Simulation summary

Formula; Case; Functional; Energy relative to the R3m structure [meV/atom]
4H-SiC; started as P63mc (form 2); PBEsol; -0.37